Simulation summary

Task: estimate the ωB97M-V//r²SCAN+rVV10 result for the reaction Hf* + 4 F* + 2 Al(CH3)3(g) → HfF2(CH3)2(g) + 2 AlF(CH3)2(g) at the added Hf atom (originally bonded to 6 F) on HfF4 (100) with one HfF4 unit added (1.52 nm² slab cell) (remark: r2SCAN+rVV10 missed its lab check on which materials etch).
Answer: energy change of the overall reaction per etched atom 2.49 eV

Q: What does r²SCAN+rVV10 give for the reaction Al* + 3 F* + 3 Hhfac(g) → Al vacancy + Al(hfac)3(g) + 3 HF(g) at a top Al atom (originally bonded to 3 O and 3 F) on fluorinated (0001)-oriented alpha-phase Al2O3, fluorine areal density 15.3×10¹⁴ cm⁻² (1.37 nm² slab cell) (remark: this method missed its lab check on which materials etch)?
A: The energy change of the overall reaction per etched atom is 3.31 eV.

Task: estimate the r²SCAN+rVV10 result for the etch reaction ScF3(s) + 2 pyridine(g) → ScF3(py)2(g) (py = pyridine) of solid ScF3 (Pm-3m).
Answer: energy change of the overall reaction per etched atom 1.04 eV

Task: estimate the ωB97M-V//r²SCAN+rVV10 result for the reaction Hf* + 4 F* + H(Me2amd)(g) → Hf vacancy + HfF3(Me2amd)(g) + HF(g) (Me2amd = N,N'-dimethylacetamidinate) at a top Hf atom (originally bonded to 5 F and 1 O) on amorphous HfO2 (6.7 F nm⁻²) (1.19 nm² slab cell) (remark: r2SCAN+rVV10 missed its lab check on which materials etch; one patch of a glass that a learned potential made; the surface is metastable, as it has a lower form).
Answer: energy change of the overall reaction per etched atom 4.64 eV